Computed values

At the r2SCAN meta-GGA level, Sc5Co4Ag in P4/mmm, #123 (ISPIN = 1) shows a V/N of 15.9 Å3/atom.

At the HSE06 hybrid DFT level, InGa2Te3 in C2/m shows a calculated minimum direct energy gap of 1.79 eV.

At the the Bethe-Salpeter equation (on r²SCAN's bands) level, Ti3SnO8 in P2, #3 shows a BSE binding energy of the lowest singlet exciton of 0.494 eV, a singlet–triplet exchange splitting of the lowest exciton of 49.2 meV, a f_osc (first bright exciton, optimal polarization) of 4.4 per nm³, a first bright exciton's total oscillator strength of 1.46 per nm³, a splitting between the lowest singlet and the first non-dark singlet of 0.000 meV and an energy of the first bright exciton relative to the lowest singlet exciton of 0.000 meV.

At the r2SCAN meta-GGA level, a (102)-oriented surface of CuZn2AlSe4 in I-42m, #121 shows a γ_surf of 0.49 J/m².

According to Boltzmann equation in r²SCAN, GaAlSb2 in R3m, #160 has a wave-like tunneling fraction of the lattice thermal conductivity at 300 K from the Boltzmann transport equation with r2SCAN of 0.12 %, a ratio of κ_L in the most conductive direction to that in the least conductive at 300 K (Boltzmann transport, r²SCAN) of 1.09, a smallest principal value of the lattice thermal conductivity tensor at 300 K from the Boltzmann transport equation with r²SCAN of 38.54 W/(m·K), an average relative linewidth ⟨Γ/ω⟩ at 300 K from the r2SCAN phonon Boltzmann equation of 0.38 % and a mean κ_lat at T = 300 K obtained by solving the phonon Boltzmann equation with r2SCAN force constants of 40.84 W/(m·K).

According to r2SCAN meta-GGA, VSCl in Pmmn, #59 has an enthalpy of formation of -1.36 eV/atom.

According to r2SCAN meta-GGA, SrMg9Al3 in C2/m, #12 has a V/N of 22.5 Å3/atom.

According to r2SCAN meta-GGA, AgAsO3 in R-3, #148 has a compression modulus of 128 GPa.